First-principles data

aqueous-phase H3PO4 attack that cleaves the Zr–O bond of the Zr-silicate model cluster Zr(OSiH3)2(OH)-OSiH3, 3 added explicit waters, c(etchant) = 1 mol/L, via initial addition of the new group to the metal
functional: ωB97M-V/C-PCM//B3LYP-D4
remark: this method missed its lab check; includes the metal's uptake of water; the metal may hold too few waters; forms with a further bridge, which can be much lower, were left out
free energy of the pre-reaction complex with respect to the isolated reactants at 25 °C: -60.3 kJ/mol
Gibbs free energy of the first transition state (Zr-O bond formation) relative to the separated reactants at 25 °C: -25.0 kJ/mol
free energy of intermediate 1 (bond not yet cleaved, new ligand other than water bound to the metal) at 25 °C with respect to the separated reactants: -91.8 kJ/mol
relative Gibbs energy ΔG of INT2 (bond uncleaved, incoming non-water group bound to the metal, 25 °C, separated reactants as zero): -57.0 kJ/mol
ΔG(TS3, Zr–O cleavage) vs. separated reactants at 25 °C: -25.5 kJ/mol
product-complex free energy at 25 °C, referenced to the free reactants: -51.4 kJ/mol

aqueous Ge-Si scission with OH⁻ as the etching species (Ge(SiH3)(OH)2-SiH3 cluster for SiGe), no additional explicit waters, 1 M etchant, associative pathway
functional: r2SCAN-D4/SMD//B3LYP-D4
remark: this method missed its lab check; with so few waters the separated reactants lie too high, so the etchant seems too reactive
free energy of the pre-reaction complex with respect to the isolated reactants at 25 °C: -38.8 kJ/mol
G(TS1) − G(separated reactants) for Ge–O bond formation with H transfer at 25 °C: -4.7 kJ/mol
Gibbs free energy of the first intermediate (adduct) relative to the separated reactants at 25 °C: -27.0 kJ/mol
Gibbs energy of the Ge–Si cleavage transition state (TS2) at 25 °C measured from the reactants at infinite separation: 8.9 kJ/mol
ΔG of the second intermediate vs. separated reactants (bond broken, new group bound to the center, 25 °C): 5.1 kJ/mol
TS3 free energy referenced to the free reactants (H transfer, 25 °C): 8.3 kJ/mol

aqueous Si-Si bond oxidation reaction Si(OH)3-SiH2OH + H2O2 (cluster model of silicon), extra explicit H2O: 3, etchant: 1 mol/L, reaction type: multistep oxidation
functional: DLPNO-CCSD(T)/CBS//B3LYP-D4 plus ωB97M-V/SMD solvation
remark: this method missed its lab check
free energy of the pre-reaction complex with respect to the isolated reactants at 25 °C: 18.7 kJ/mol
ΔG‡(TS1) relative to separated reactants (Si–O formation + 2 H transfers, 25 °C): 87.0 kJ/mol
Gibbs free energy of the first intermediate (adduct) relative to the separated reactants at 25 °C: 77.9 kJ/mol
Gibbs free energy of the second intermediate (adduct) relative to the separated reactants at 25 °C: 57.1 kJ/mol
Gibbs energy of the third transition state relative to the separated reactants (Si-O forms, Si-Si breaks, O-O breaks and 2 H transfers, 25 °C): 90.0 kJ/mol
product-complex free energy at 25 °C, referenced to the free reactants: -580.8 kJ/mol

aqueous cleavage of the Si-Si bond of SiHF-Si on an edge of a ten-atom silicon cage capped with H, as on a (100) face (a cluster model of silicon), by water (helped by H3PO4), 3 additional explicit water molecules, 1 M etchant, associative mechanism
functional: LC-ωPBE-D3(BJ)/SMD//B3LYP-D4
remark: this method missed its lab check
free energy of the pre-reaction complex with respect to the isolated reactants at 25 °C: 19.7 kJ/mol
G(TS1) − G(separated reactants) for Si–O bond formation with H transfer at 25 °C: 78.8 kJ/mol
Gibbs free energy of the first intermediate (adduct) relative to the separated reactants at 25 °C: 64.4 kJ/mol
relative Gibbs energy of TS2 (Si-Si cleavage, 25 °C, separated reactants = 0): 97.3 kJ/mol
ΔG of the second intermediate vs. separated reactants (bond broken, new group bound to the center, 25 °C): 92.4 kJ/mol
Gibbs free energy of TS3 (3 H transfers) relative to the separated reactants at 25 °C: 102.3 kJ/mol

oxidative attack of aqueous H2O2, together with NH3, on the Ge–Si bond of the SiGe model cluster Ge(SiH3)3-SiH3, 1 mol dm⁻³ preassociated etchant, 3 further water molecules treated explicitly, oxidation in more than one elementary step
functional: LC-ωPBE-D3(BJ)/SMD//B3LYP-D4
remark: this method missed its lab check
free energy of the pre-reaction complex with respect to the isolated reactants at 25 °C: 27.9 kJ/mol
Gibbs free energy of the first transition state (Si-O bond formation) relative to the separated reactants at 25 °C: 60.9 kJ/mol
free energy ΔG of the first reaction intermediate (scissile bond intact) relative to the separate reactants at 25 °C: 55.8 kJ/mol
Gibbs energy of the Ge–Si cleavage transition state (TS2) at 25 °C measured from the reactants at infinite separation: 88.0 kJ/mol
Gibbs free energy of the second intermediate (bond cleaved, nothing in its place) relative to the separated reactants at 25 °C: 59.5 kJ/mol
G_rel(TS3) referenced to separated reactants, Ge-O bond making and O-O bond breaking, 25 °C: 103.0 kJ/mol

attack of aqueous OH⁻ on the SiGe cluster model Si(OH)3-Si(SiH3)(GeH3)2 with cleavage of the Si–Si bond, 3 additional explicit water molecules, 1 M etchant, associative mechanism
functional: ωB97M-V/SMD//B3LYP-D4
remark: this method missed its lab check
free energy of the pre-reaction complex with respect to the isolated reactants at 25 °C: -19.0 kJ/mol
G(TS1) − G(separated reactants) for Si–O bond formation with H transfer at 25 °C: 33.9 kJ/mol
Gibbs free energy of the first intermediate (adduct) relative to the separated reactants at 25 °C: 6.0 kJ/mol
ΔG of the second intermediate vs. separated reactants (bond broken, new group bound to the center, 25 °C): -56.1 kJ/mol
TS3 free energy referenced to the free reactants (H transfer, 25 °C): -28.9 kJ/mol
product-complex free energy at 25 °C, referenced to the free reactants: -108.2 kJ/mol

aqueous-phase rupture of the Si–O linkage by the OH⁻ ion in a silylated oxide or low-permittivity film modeled as the cluster Si(CH2Cl)(CH3)2-OSiH3, 3 additional explicit water molecules, 1 M etchant, associative mechanism
functional: PBE0-D3(BJ)/SMD//B3LYP-D4
remark: this method missed its lab check
free energy of the pre-reaction complex with respect to the isolated reactants at 25 °C: 30.7 kJ/mol
Gibbs free energy of the first transition state (Si-O bond formation) relative to the separated reactants at 25 °C: 70.9 kJ/mol
ΔG of the adduct intermediate with respect to the separate reactants at 25 °C: 59.9 kJ/mol
Gibbs energy of the Si–O cleavage transition state (TS2) at 25 °C measured from the reactants at infinite separation: 65.8 kJ/mol
product-complex free energy at 25 °C, referenced to the free reactants: -0.7 kJ/mol

wet chemical oxidation of the Si-Ge bond in SiGe (cluster model Si(GeH3)(OH)2-GeH3) by HO2⁻ in water, extra explicit H2O: 2, etchant: 1 mol/L, reaction type: multistep oxidation
functional: LC-ωPBE-D3(BJ)/SMD//B3LYP-D4
remark: this method missed its lab check
free energy of the pre-reaction complex with respect to the isolated reactants at 25 °C: 0.3 kJ/mol
ΔG of the adduct intermediate with respect to the separate reactants at 25 °C: 11.3 kJ/mol
relative free energy ΔG of transition state 2 (H transfer accompanying Ge–O formation and rupture of Si–Ge and O–O) at 25 °C with the separated reactants taken as zero: 40.8 kJ/mol
product-complex free energy at 25 °C, referenced to the free reactants: -463.7 kJ/mol

aqueous cleavage of the Si-O bond of Si(OH)3-OC(O)CH3 (a cluster model of deposited SiO2) by water (helped by H3PO4), 3 additional explicit water molecules, 1 M etchant, associative mechanism
functional: ωB97M-V/C-PCM//B3LYP-D4
remark: this method missed its lab check
free energy of the pre-reaction complex with respect to the isolated reactants at 25 °C: 20.3 kJ/mol
Gibbs free energy of the first intermediate (adduct) relative to the separated reactants at 25 °C: 49.7 kJ/mol
Gibbs free energy of the second intermediate (adduct) relative to the separated reactants at 25 °C: 39.0 kJ/mol
ΔG(TS3, Si–O cleavage) vs. separated reactants at 25 °C: 51.4 kJ/mol
product-complex free energy at 25 °C, referenced to the free reactants: -1.3 kJ/mol

Si-Si bond cleavage in SiH(NH2)2-SiH3 by HF in aqueous solution (Si-rich SiN_x cluster model), 3 additional explicit water molecules, 1 M etchant, associative mechanism
functional: PBE0-D3(BJ)/SMD//B3LYP-D4
remark: this method missed its lab check
free energy of the pre-reaction complex with respect to the isolated reactants at 25 °C: 2.1 kJ/mol
Gibbs free energy of the first transition state (Si-F bond formation) relative to the separated reactants at 25 °C: 12.2 kJ/mol
Gibbs free energy of the first intermediate (adduct) relative to the separated reactants at 25 °C: -41.4 kJ/mol
Gibbs free energy of the second intermediate (adduct) relative to the separated reactants at 25 °C: 4.9 kJ/mol
relative Gibbs energy of the third transition state (Si-O bond formation, 25 °C, separated reactants = 0): 16.6 kJ/mol
Gibbs energy ΔG at 25 °C of the third intermediate (an adduct) referenced to infinitely separated reactants: -59.1 kJ/mol

the aqueous cleavage of the Al-N bond of Al(OH)2(H2O)-NH2 (a cluster model of AlN) by HBr, 3 further explicit waters, etchant at 1 mol/L, its parts already together, a path on which the metal first binds the new group
functional: ωB97M-V/C-PCM//B3LYP-D4
remark: this method missed its lab check; includes the metal's uptake of water; the metal may hold too few waters
free energy of the pre-reaction complex with respect to the isolated reactants at 25 °C: -32.2 kJ/mol
G(TS1) − G(separated reactants) for Al–Br bond formation with H transfer at 25 °C: -16.3 kJ/mol
intermediate free energy referenced to the free reactants (bond not yet broken, entering group other than water bonded to the metal, 25 °C): -19.2 kJ/mol
Gibbs energy of the Al–N cleavage transition state (TS2) at 25 °C measured from the reactants at infinite separation: 23.9 kJ/mol
product-complex free energy at 25 °C, referenced to the free reactants: -30.9 kJ/mol

hydrolysis of the Si–Ge bond in the SiGe cluster model Si(OH)3-Ge(GeH3)3 by H2O in aqueous solution, associative route in pure H₂O, 3 explicit waters in addition to the reactants
functional: r2SCAN-D4/SMD//B3LYP-D4
remark: this method missed its lab check
free energy of the pre-reaction complex with respect to the isolated reactants at 25 °C: -2.3 kJ/mol
Gibbs free energy of the first transition state (Si-O bond formation) relative to the separated reactants at 25 °C: 53.5 kJ/mol
Gibbs free energy of the first intermediate (adduct) relative to the separated reactants at 25 °C: 46.1 kJ/mol
Gibbs energy of the Si–Ge cleavage transition state (TS2) at 25 °C measured from the reactants at infinite separation: 54.8 kJ/mol
ΔG of the second intermediate vs. separated reactants (bond broken, new group bound to the center, 25 °C): 28.9 kJ/mol
TS3 free energy referenced to the free reactants (H transfer, 25 °C): 51.1 kJ/mol

the aqueous cleavage of the Si-Si bond of SiH-Si at a corner of a ten-atom cage cut from silicon and capped with H, as on a (111) face (a cluster model of silicon) by F⁻ with NH4⁺, 3 further explicit waters, etchant at 1 mol/L, its parts already together, direct path with no adduct
functional: PBE0-D3(BJ)/SMD//B3LYP-D4
remark: this method missed its lab check
free energy of the pre-reaction complex with respect to the isolated reactants at 25 °C: 24.6 kJ/mol
ΔG(separated reactants → intermediate) at 25 °C, with the bond cleaved and a new substituent on the central atom: 100.9 kJ/mol
ΔG(separated reactants → TS2) for Si–O bond formation with transfer of H at 25 °C: 121.6 kJ/mol
product-complex free energy at 25 °C, referenced to the free reactants: 28.8 kJ/mol

aqueous HF cleavage of the Si-O bond of Si(CH3)2-O in the ring cluster Si(CH3)2O(SiH2O)3 (model of a low-k organosilicate dielectric), 3 additional explicit water molecules, 1 M etchant, associative mechanism
functional: ωB97M-V/SMD//B3LYP-D4
remark: this method missed its lab check
free energy of the pre-reaction complex with respect to the isolated reactants at 25 °C: 33.7 kJ/mol
ΔG of the adduct intermediate with respect to the separate reactants at 25 °C: 95.3 kJ/mol
product-complex free energy at 25 °C, referenced to the free reactants: 20.0 kJ/mol

aqueous-phase reaction of H2O with GeH2(GeH3)-GeH3 (Ge cluster model) that breaks the Ge-Ge bond, 4 additional explicit water molecules, pure water, direct pathway without an adduct
functional: r2SCAN-D4/SMD//B3LYP-D4
remark: this method missed its lab check
free energy of the pre-reaction complex with respect to the isolated reactants at 25 °C: 21.1 kJ/mol
first-TS Gibbs energy measured from the separated reactants, Ge-O forms, Ge-Ge breaks and 2 H transfers, 25 °C: 160.5 kJ/mol
ΔG(separated reactants → intermediate) at 25 °C, with the bond cleaved and a new substituent on the central atom: 154.6 kJ/mol
product-complex free energy at 25 °C, referenced to the free reactants: 43.7 kJ/mol

Si-H bond oxidation by H2O2 together with HF in water, with the Si(SiH3)2(OH)-H cluster representing silicon, 1 mol dm⁻³ preassociated etchant, 3 further water molecules treated explicitly, oxidation in more than one elementary step
functional: ωB97M-V/C-PCM//B3LYP-D4
remark: this method missed its lab check
free energy of the pre-reaction complex with respect to the isolated reactants at 25 °C: 20.8 kJ/mol
ΔG of the adduct intermediate with respect to the separate reactants at 25 °C: 71.8 kJ/mol
G(TS2) − G(separated reactants), H–O forming, Si–H breaking, O–O breaking, 3 H transfers, 25 °C: 121.1 kJ/mol
product-complex free energy at 25 °C, referenced to the free reactants: -423.8 kJ/mol